DFT results

Task: estimate the PBEsol on rescaled r2SCAN geometries result for the Cl-S pair (Cl on Cu's site and S on Cu's site) in Cu in Fm-3m (108-site supercell, 4.62 Å apart, on lattice sites 4.37 Å apart, sharing 2 host neighbours) (remark: the same calculation in r2SCAN missed its lab check on indium's pairs in Cu and Ag; the interaction reaches far, so further shells and periodic images may matter).
Answer: binding energy (positive if they attract) -0.058 eV